Calculated properties

[PET-OMAD-S (machine-learned potential)] K2PdS2 (Cmc21): formation energy = -0.93 eV/atom
[PBEsol] Ca2BiSbO6 (R-3): formation energy = -2.11 eV/atom
[r2SCAN] RbScF2BrCl (I4/mmm): formation energy = -3.14 eV/atom
[TM] Sc3CuO6 (P-1) (remark: doubtful: it includes the strain energy of another functional's geometry): formation energy = -2.83 eV/atom
[HSE06] Hf2PtNiGe2 (R3m): formation energy = -0.97 eV/atom
[HSE06] VCoSi (P-62m) (remark: doubtful: it includes the strain energy of another functional's geometry): formation energy = -0.54 eV/atom
[r2SCAN] B2Al2NAs3 (C2): formation energy = -0.28 eV/atom
[PBEsol] ScHfCu4 (P4/mmm): formation energy = -0.20 eV/atom
[rev-vdW-DF2] ZnGeN2 (R3m): formation energy = -0.15 eV/atom
[vdW-DF2] IrPt (Pm-3m): formation energy = 0.33 eV/atom
[HSE06+D3(BJ)] GeBiTe3 (R-3): formation energy = -0.18 eV/atom
[optPBE-vdW] Na3Sr3Zn3Bi2As (Imm2) (remark: doubtful: it includes the strain energy of another functional's geometry): formation energy = -0.53 eV/atom
[MACE-MPA-0 (machine-learned potential)] Sc2RhPt (P4/mmm): formation energy = -1.13 eV/atom
[r2SCAN] NaSr2AcTe4 (P2/m): formation energy = -1.84 eV/atom
[HSE06] MgHf2Ti (P4/mmm): formation energy = 0.06 eV/atom
[r2SCAN] SbAsV2O8 (P2): formation energy = -2.00 eV/atom
[PET-OMAD-S (machine-learned potential)] Ag2InGaSeTe3 (P1): formation energy = -0.25 eV/atom
[r2SCAN] CdSnS3 (Pnma): formation energy = -0.49 eV/atom
[SCAN+rVV10] InAl3AsPSb2 (Cm): formation energy = -0.30 eV/atom
[MACE-MPA-0 (machine-learned potential)] Nb4W3Al (Pmmm): formation energy = -0.08 eV/atom
[HSE06] Hf2RuTiO8 (Cmmm): formation energy = -2.90 eV/atom
[LDA] Zr5TiO6 (P-6) (remark: doubtful: it includes the strain energy of another functional's geometry): formation energy = -3.10 eV/atom
[mBEEF] Ti3NbN2 (Imm2) (remark: doubtful: it includes the strain energy of another functional's geometry): formation energy = -1.23 eV/atom
[optB86b-vdW] InAl3Sb4 (Cm) (remark: doubtful: it includes the strain energy of another functional's geometry): formation energy = -0.13 eV/atom